Computed values

3R-niobium(IV) sulfide (R3m, #160), 2D form, layer count 1 by r2SCAN+rVV10 => density of states N(E) averaged over approximately EF ± 0.2 eV 0.914 states/eV per atom